DFT results

B at the Σ19 (116)[1-10] symmetric tilt grain boundary in bcc W, interstitial, 1.62 solute atoms per nm²
functional: r2SCAN + Landauer transport
remark: this method missed its lab check on pure metals' clean boundaries; the functionals differ widely on the added resistance; may not be converged
solute-induced increase in specific grain boundary resistance: -0.15 fΩ m²
RA product: 1.15 fΩ m²
average electron reflection coefficient: 50.2 %
Landauer conductance per unit cross-sectional area: 0.4372 ×10¹⁵ S/m²

Mg on the Ru site at the Σ3 (111)[1-10] symmetric tilt grain boundary of CsCl-type RuAl, areal solute density 3.24 atoms/nm²
functional: PBEsol + Landauer transport
remark: the same calculation in r2SCAN missed its lab check on pure metals' clean boundaries; may not be converged
solute-induced increase in specific grain boundary resistance: 0.52 fΩ m²
RA product: 2.01 fΩ m²
average electron reflection coefficient: 73.6 %
Landauer conductance per unit cross-sectional area: 0.3657 ×10¹⁵ S/m²

B at the Σ9 (114)[1-10] symmetric tilt grain boundary in fcc Ir, interstitial, 0.8 solute atoms per nm²
functional: r2SCAN + Landauer transport
remark: this method missed its lab check on pure metals' clean boundaries; a lower structure may exist; may not be converged
solute-induced increase in specific grain boundary resistance: -0.019 fΩ m²
RA product: 0.531 fΩ m²
average electron reflection coefficient: 52.1 %
Landauer conductance per unit cross-sectional area: 0.9799 ×10¹⁵ S/m²

Ni at the (10-13)[1-210] symmetric tilt grain boundary in hcp Ru, substituting for Ru, 1.5 solute atoms per nm²
functional: r2SCAN + Landauer transport
remark: this method missed its lab check on pure metals' clean boundaries; may not be converged
solute-induced increase in specific grain boundary resistance: 0.027 fΩ m²
RA product: 0.345 fΩ m²
average electron reflection coefficient: 37.8 %
Landauer conductance per unit cross-sectional area: 1.096 ×10¹⁵ S/m²